Calculated properties

The reaction O-H* + Zr(NMe2)4 → O-Zr(NMe2)3* + HNMe2 (first ligand exchange) on a-SiO₂ slab with a surface OH concentration of 4.1 per nm² (1.45 nm² surface cell) was studied in HSE06-D3(BJ)//r2SCAN+rVV10 (remark: r2SCAN+rVV10 missed its lab check on barriers; a higher saddle may lie on the way; a lower path may exist; one patch of a glass that a learned potential made; other bonds change too; the saddle covers only a later part of the step), where its activation barrier (from the start of the path) equals 0.26 eV, its transition-state energy (relative to the separated reactants) equals -2.30 eV and its overall barrier (largest rise from any state to a later one, desorption included) equals 0.88 eV.